two-Al-backed O dangling-bond trap near the amorphous Al$_{2}$O$_{3}$/single-layer MoS$_{2}$ interface, depth in a-Al$_{2}$O$_{3}$ = 2.0 Å, relative to interface 2 / TASK (remark: one site in one model; one charge is only metastable; the defect moves or rebonds away from this site; the same calculation in HSE06 missed its lab check) / transition level above valence band of monolayer MoS2 (+1/0): -0.57 eV
O vacancy near the a-SiO$_{2}$/monolayer-MoS$_{2}$ interface, interface 1, depth 2.7 Å into a-SiO$_{2}$, 2 silicon neighbors / HSE06+D3(BJ) (remark: one site in one model; not converged with the cell's size; this method missed its lab check) / transition level above valence band of monolayer MoS2 (+2/0): 0.08 eV / transition level below conduction band of monolayer MoS2 (+2/0): 2.04 eV / transition level above valence band of amorphous SiO2 (+2/0): 2.79 eV / transition level below conduction band of amorphous SiO2 (+2/0): 4.68 eV